DFT results

| formula | case | method | remark | result |
|---|---|---|---|---|
| [Ga(C4H5O6)(H2O)5]²⁺ = [Ga(C4H4O6)(H2O)4]⁺ + H2O + H⁺ (aqueous) | ligand, in any protonation state: L-tartrate | PBE0-D3(BJ)/SMD//B3LYP-D4 with no outer waters and a literature proton hydration energy | the same calculation in ωB97M-V/SMD missed its lab check; the method's mean absolute error on like measurements is 4.1 log units | dissociation constant (pKa, 25 °C) -4.1 |
| loss of H⁺ from the neutral complex [Sc(OH)3(H2O)3] to give [Sc(OH)4(H2O)2]⁻ in water | - | r2SCAN-D4/SMD//B3LYP-D4 with no outer waters and a literature proton hydration energy | the same calculation in ωB97M-V/SMD missed its lab check; the method's mean absolute error on like measurements is 4.0 log units | dissociation constant (pKa, 25 °C) 13.5 |
| proton dissociation step [Ni(NH3)2(H2O)4]^2+ <=> [Ni(NH3)2(OH)(H2O)3]^+ + H^+ in water | - | PBE0-D3(BJ)/SMD//B3LYP-D4 with 12 explicit outer waters | the same calculation in ωB97M-V/SMD missed its lab check; the method's mean absolute error on like measurements is 2.2 log units | dissociation constant (pKa, 25 °C) 5.9 |
| [HfCl(OH)(H2O)6]²⁺ = [HfCl(OH)2(H2O)4]⁺ + H2O + H⁺ (aqueous) | - | r2SCAN-D4/SMD//B3LYP-D4 with no outer waters and a literature proton hydration energy | the same calculation in ωB97M-V/SMD missed its lab check; the method's mean absolute error on like measurements is 4.0 log units | dissociation constant (pKa, 25 °C) -2.1 |
| H⁺ release from aqueous [Ga(C6H4O2)(H2O)4]⁺ to form dissolved [Ga(C6H4O2)(OH)(H2O)3] | ligand, in any protonation state: catecholate | r2SCAN-D4/SMD//B3LYP-D4 with 12 explicit outer waters | the same calculation in ωB97M-V/SMD missed its lab check; the method's mean absolute error on like measurements is 2.6 log units | dissociation constant (pKa, 25 °C) 3.4 |
| formation of neutral [Pb(HPO4)(H2O)3] plus H2O and H⁺ from the [Pb(H2PO4)(H2O)4]⁺ cation in water | ligand, in any protonation state: phosphate | DLPNO-CCSD(T)/CBS//B3LYP-D4 plus ωB97M-V/SMD solvation with no outer waters and a literature proton hydration energy | the same calculation in ωB97M-V/SMD missed its lab check; the method's mean absolute error on like measurements is 4.4 log units | dissociation constant (pKa, 25 °C) 3.1 |
| loss of H⁺ from the neutral complex [Si(C6H5O2)(OH)3] to give [Si(C6H4O2)(OH)3]⁻ in water | ligand, in any protonation state: catecholate | LC-ωPBE-D3(BJ)/SMD//B3LYP-D4 with no outer waters and a literature proton hydration energy | the same calculation in ωB97M-V/SMD missed its lab check; the method's mean absolute error on like measurements is 4.1 log units | dissociation constant (pKa, 25 °C) 5.5 |
| the aqueous equilibrium [Ge(HPO4)(OH)3]⁻ + H2O ⇌ [Ge(HPO4)(OH)4]²⁻ + H⁺ | ligand, in any protonation state: phosphate | ωB97M-V/C-PCM//B3LYP-D4 with no outer waters and a literature proton hydration energy | the same calculation in ωB97M-V/SMD missed its lab check | dissociation constant (pKa, 25 °C) 8.1 |
| loss of H⁺ from the neutral complex [RuO(OH)4] to give [RuO3(OH)(H2O)]⁻ in water | - | r2SCAN-D4/SMD//B3LYP-D4 with 12 explicit outer waters | the same calculation in ωB97M-V/SMD missed its lab check; the method's mean absolute error on like measurements is 2.6 log units; a structure keeps a stray imaginary mode | dissociation constant (pKa, 25 °C) 1.6 |
| proton dissociation step [In(H2PO4)(H2O)5]^2+ <=> [In(HPO4)(H2O)5]^+ + H^+ in water | ligand, in any protonation state: phosphate | PBE0-D3(BJ)/SMD//B3LYP-D4 with no outer waters and a literature proton hydration energy | the same calculation in ωB97M-V/SMD missed its lab check; the method's mean absolute error on like measurements is 4.1 log units | dissociation constant (pKa, 25 °C) 1.2 |
| proton dissociation step [Ru(NH3)2(H2O)4]^2+ <=> [Ru(NH3)2(OH)(H2O)3]^+ + H^+ in water | - | PBE0-D3(BJ)/SMD//B3LYP-D4 with 12 explicit outer waters | the same calculation in ωB97M-V/SMD missed its lab check; the method's mean absolute error on like measurements is 2.2 log units | dissociation constant (pKa, 25 °C) 8.6 |
| the aqueous equilibrium [Ce(SO4)(H2O)7]⁺ ⇌ [Ce(SO4)(OH)(H2O)6] + H⁺ | ligand, in any protonation state: sulfate | ωB97M-V/SMD//B3LYP-D4 with no outer waters and a literature proton hydration energy | this method missed its lab check; the method's mean absolute error on like measurements is 4.1 log units | dissociation constant (pKa, 25 °C) 8.8; standard reaction Gibbs energy at 25 °C 50.1 kJ mol⁻¹ |
| aqueous-phase conversion of [MoO2(C6H6O7)(OH)]⁻ to [MoO2(C6H5O7)(OH)]²⁻ with release of H⁺ | ligand, in any protonation state: citrate | r2SCAN-D4/SMD//B3LYP-D4 with 12 explicit outer waters | the same calculation in ωB97M-V/SMD missed its lab check; the method's mean absolute error on like measurements is 2.6 log units | dissociation constant (pKa, 25 °C) 3.7 |
| loss of H⁺ from the neutral complex [HfCl3(OH)(H2O)2] to give [HfCl3(OH)2(H2O)]⁻ in water | - | PBE0-D3(BJ)/SMD//B3LYP-D4 with 12 explicit outer waters | the same calculation in ωB97M-V/SMD missed its lab check; the method's mean absolute error on like measurements is 2.2 log units | dissociation constant (pKa, 25 °C) 2.5 |
| aqueous equilibrium C3H12N2²⁺ ⇌ C3H11N2⁺ + H⁺ | ligand, in any protonation state: 1,3-diaminopropane | PBE0-D3(BJ)/SMD//B3LYP-D4 with 12 explicit outer waters | the method's mean absolute error on like measurements is 1.6 log units; a structure keeps a stray imaginary mode | dissociation constant (pKa, 25 °C) 9.0 |
| deprotonation of aqueous [ZnF2(H2O)4] to give [ZnF2(OH)(H2O)]⁻, 2 H2O and H⁺ | - | ωB97M-V/C-PCM//B3LYP-D4 with no outer waters and a literature proton hydration energy | the same calculation in ωB97M-V/SMD missed its lab check | dissociation constant (pKa, 25 °C) 7.9 |
| the aqueous equilibrium [GeCl3(OH)2]⁻ + H2O ⇌ [GeCl3(OH)3]²⁻ + H⁺ | - | LC-ωPBE-D3(BJ)/SMD//B3LYP-D4 with no outer waters and a literature proton hydration energy | the same calculation in ωB97M-V/SMD missed its lab check; the method's mean absolute error on like measurements is 4.1 log units | dissociation constant (pKa, 25 °C) 15.6 |
| the aqueous equilibrium [WO2F2(H2O)2] ⇌ [WO2F2(OH)(H2O)]⁻ + H⁺ | - | LC-ωPBE-D3(BJ)/SMD//B3LYP-D4 with no outer waters and a literature proton hydration energy | the same calculation in ωB97M-V/SMD missed its lab check; the method's mean absolute error on like measurements is 4.1 log units | dissociation constant (pKa, 25 °C) 0.5 |
| aqueous-phase conversion of [WO3(H3SiO4)]⁻ to [WO3(H2SiO4)]²⁻ with release of H⁺ | ligand, in any protonation state: silicate | r2SCAN-D4/SMD//B3LYP-D4 with no outer waters and a literature proton hydration energy | the same calculation in ωB97M-V/SMD missed its lab check; the method's mean absolute error on like measurements is 4.0 log units | dissociation constant (pKa, 25 °C) 13.7 |
| the aqueous equilibrium [VO2F(OH)]⁻ ⇌ [VO3F]²⁻ + H⁺ | - | ωB97M-V/C-PCM//B3LYP-D4 with no outer waters and a literature proton hydration energy | the same calculation in ωB97M-V/SMD missed its lab check | dissociation constant (pKa, 25 °C) 18.0 |
| the aqueous equilibrium [TeOF4(OH)]⁻ ⇌ [TeO2F4]²⁻ + H⁺ | - | PBE0-D3(BJ)/SMD//B3LYP-D4 with no outer waters and a literature proton hydration energy | the same calculation in ωB97M-V/SMD missed its lab check; the method's mean absolute error on like measurements is 4.1 log units | dissociation constant (pKa, 25 °C) 8.5 |
| H⁺ release from aqueous [Au(H2O)2]⁺ to form dissolved [Au(OH)(H2O)] | - | PBE0-D3(BJ)/SMD//B3LYP-D4 with no outer waters and a literature proton hydration energy | the same calculation in ωB97M-V/SMD missed its lab check; the method's mean absolute error on like measurements is 4.1 log units | dissociation constant (pKa, 25 °C) 2.6 |
| H⁺ release from aqueous [Ni(NO3)(H2O)5]⁺ to form dissolved [Ni(NO3)(OH)(H2O)4] | ligand, in any protonation state: nitrate | LC-ωPBE-D3(BJ)/SMD//B3LYP-D4 with no outer waters and a literature proton hydration energy | the same calculation in ωB97M-V/SMD missed its lab check; the method's mean absolute error on like measurements is 4.1 log units | dissociation constant (pKa, 25 °C) 13.7 |
| deprotonation of C4H8NO4⁺ to C4H7NO4 and H⁺ in aqueous solution | ligand, in any protonation state: iminodiacetate | ωB97M-V/C-PCM//B3LYP-D4 with no outer waters and a literature proton hydration energy | the same calculation in ωB97M-V/SMD missed its lab check | dissociation constant (pKa, 25 °C) -0.3 |